{"compound": "pristine Ru(0001)", "system": "RuO4 adsorbed on a full inhibitor layer of hexanethiol (bound by HexSH → C6H13S* + ½ H2; 5.7 per nm²), less one molecule per cell,, 1.57 nm² supercell", "method": "r2SCAN+rVV10", "shortest O–Ru distance between the molecule and the surface (O in the molecule, Ru in the surface) [angstrom]": 1.96, "precursor Ru height above the top non-hydrogen atom of the undisturbed layer [angstrom]": -6.9, "Bader net charge of the adsorbate [e]": -1.76}